According to HISS, a Si dangling bond (backed by three Si) near the interface of Al2O3 on Si(001) (0.9 Å into the Si from interface 1, the upper (001) face of Si against Al2O3, total charge 0, reaction: Si-H + HF → Si-F + H2) (remark: one path at one site in one model; the bonds that change differ from those named; not checked against measurements) has a reactant-state energy measured from the neutral passivated site and a gas-phase HF molecule at infinite separation of -0.16 eV, a transition-state energy ETS referenced to the isolated neutral passivated dangling bond and HF(g) of 1.84 eV, a final-state energy EFS measured from the neutral passivated site and gas-phase HF at infinite separation of -0.21 eV and a reaction energy from isolated reactants to isolated products of -0.74 eV.

At the RPBE level, an O3≡Ge• dangling bond near the GeO2/Ge(001) interface (3.7 Å into the amorphous GeO2 from interface 2, total charge 0, reaction: Ge-H + HF → Ge-F + H2) (remark: one path at one site in one model; not checked against measurements) shows a reactant-state energy measured from the neutral passivated site and a gas-phase HF molecule at infinite separation of 0.15 eV, a transition-state energy ETS referenced to the isolated neutral passivated dangling bond and HF(g) of 1.92 eV, a final-state energy EFS measured from the neutral passivated site and gas-phase HF at infinite separation of 0.02 eV and a reaction energy from isolated reactants to isolated products of -0.06 eV.

At the DFT-r2SCAN level, a Si dangling bond with three Si back-bonds near the SiO2/Si0.75Ge0.25(001) interface, the Si0.75Ge0.25 strained to Si (0.8 Å into the Si0.75Ge0.25 from interface 2, total charge 0, reaction: Si-H + HF → Si-F + H2) (remark: one path at one site in one model; not checked against measurements) shows a reactant-state energy measured from the neutral passivated site and a gas-phase HF molecule at infinite separation of -0.04 eV, a transition-state energy ETS referenced to the isolated neutral passivated dangling bond and HF(g) of 1.38 eV, a final-state energy EFS measured from the neutral passivated site and gas-phase HF at infinite separation of -0.39 eV and a reaction energy from isolated reactants to isolated products of -0.94 eV.